formula; symmetry; system; method; remark; result
alpha-alumina; R-3c; complex of substitutional gallium on the aluminum site and the aluminum vacancy (Ga_Al–V_Al), charge -1, spin 1, about C1 symmetry, nucleus: O with 3 Al at 1.87 to 1.99 Å, 7.0 Å from the atom with the most spin; HSE; -; "isotropic ¹⁷O hyperfine coupling a -26.5 MHz; axial ¹⁷O hyperfine coupling b (A∥ = a + 2b) -61.9 MHz; quadrupole coupling eQVzz/h of ¹⁷O -13.1 MHz; field-gradient asymmetry η 0.23; net spin on the atom (in its Voronoi cell) 0.799 electrons; net s spin on the atom (in its PAW sphere) 0.012 electrons"
monoclinic hafnium oxide; -; complex of substitutional calcium on the hafnium site and substitutional niobium on the hafnium site (Ca_Hf–Nb_Hf), charge 0, spin 1/2, about C1 symmetry, nucleus: O with 2 Hf at 2.09 to 2.21 Å and 1 Ca at 2.27 Å, with the most spin; r2SCAN on HSE06 geometries; "this charge is never the stable one; in a test radical the isotropic part was over 25% off the all-electron value"; "isotropic ¹⁷O hyperfine coupling a -85.0 MHz; axial ¹⁷O hyperfine coupling b (A∥ = a + 2b) -110 MHz"
baddeleyite (zirconia); -; complex of substitutional calcium on the zirconium site and the oxygen vacancy (Ca_Zr–V_O), charge +1, spin 1/2, on the O site with 3 Zr at a mean 2.09 Å, about C1 symmetry, nucleus: O with 4 Zr at 2.15 to 2.27 Å, 2.73 Å from the atom with the most spin; HSE; this charge is never the stable one; "isotropic ¹⁷O hyperfine coupling a -4.33 MHz; axial ¹⁷O hyperfine coupling b (A∥ = a + 2b) -3.78 MHz; quadrupole coupling eQVzz/h of ¹⁷O -0.83 MHz; field-gradient asymmetry η 0.61; net spin on the atom (in its Voronoi cell) 0.019 electrons; net s spin on the atom (in its PAW sphere) 0.001 electrons"